Computed values

According to r²SCAN, ScMg3Zn8 (space group P3m1) has an energy width ΔE of the hyperbolic window of 0.00 eV and a mean ε2 over 800–2500 nm (interband only, no Drude term) of 62.

According to r²SCAN, AcRh2Al5 (space group Immm) has an energy width ΔE of the hyperbolic window of 0.00 eV and a mean ε2 over 800–2500 nm (interband only, no Drude term) of 35.

According to r²SCAN, HfCd (space group P4/nmm) has an energy width ΔE of the hyperbolic window of 0.00 eV and a mean ε2 over 800–2500 nm (interband only, no Drude term) of 30.

At the r²SCAN level, Mg8In (space group I4/mmm) shows an energy width ΔE of the hyperbolic window of 0.00 eV and a mean ε2 over 800–2500 nm (interband only, no Drude term) of 66.

At the r²SCAN level, MgPt4 (space group Imma) shows an energy width ΔE of the hyperbolic window of 0.00 eV and a mean ε2 over 800–2500 nm (interband only, no Drude term) of 58.

At the r²SCAN level, Mg2In2Sn (space group C2/c) shows an energy width ΔE of the hyperbolic window of 0.00 eV and a mean ε2 over 800–2500 nm (interband only, no Drude term) of 57.

At the r²SCAN level, Zr5NbRh4 (space group P4/mmm) shows an energy width ΔE of the hyperbolic window of 0.00 eV and a mean ε2 over 800–2500 nm (interband only, no Drude term) of 47.

At the r²SCAN level, Ca2Pd3AgSn4 (space group P-4m2) shows an energy width ΔE of the hyperbolic window of 0.00 eV and a mean ε2 over 800–2500 nm (interband only, no Drude term) of 30.

At the r²SCAN level, Sc2Sn3Bi (space group I4_1/amd) shows an energy width ΔE of the hyperbolic window of 0.00 eV and a mean ε2 over 800–2500 nm (interband only, no Drude term) of 46.

According to r²SCAN, Sr3MgAl (space group Cmcm) has an energy width ΔE of the hyperbolic window of 0.00 eV and a mean ε2 over 800–2500 nm (interband only, no Drude term) of 32.

At the r²SCAN level, Ca2Pd3AuSn4 (space group P-4m2) shows an energy width ΔE of the hyperbolic window of 0.00 eV and a mean ε2 over 800–2500 nm (interband only, no Drude term) of 32.

According to r²SCAN, La4Au2N (space group I4/mmm) has an energy width ΔE of the hyperbolic window of 0.00 eV and a mean ε2 over 800–2500 nm (interband only, no Drude term) of 23.

At the r²SCAN level, HoPd2Ge2 (space group I4/mmm) shows an energy width ΔE of the hyperbolic window of 0.00 eV and a mean ε2 over 800–2500 nm (interband only, no Drude term) of 25.

At the r²SCAN level, Mg2ZrIn5 (space group I4/mmm) shows an energy width ΔE of the hyperbolic window of 0.00 eV and a mean ε2 over 800–2500 nm (interband only, no Drude term) of 52.

At the r²SCAN level, In5Sn4Bi (space group P4/mmm) shows an energy width ΔE of the hyperbolic window of 0.00 eV and a mean ε2 over 800–2500 nm (interband only, no Drude term) of 50.

At the r²SCAN level, SrPtN (space group P4_2/mmc) shows an energy width ΔE of the hyperbolic window of 1.23 eV and a mean ε2 over 800–2500 nm (interband only, no Drude term) of 11.